## Co2AgAl4 [R-3m], (11-20) surface, 4.2 Å film
DFT (r2SCAN) results
remark: doubtful: it includes the strain energy of another functional's geometry
surface formation energy: 1.52 J/m²

## HfZr2 [P6/mmm], (11-20) surface plane, 9.9 Å thick film
hybrid DFT (HSE06) results
remark: doubtful: it includes the strain energy of another functional's geometry
surface formation energy: 2.02 J/m²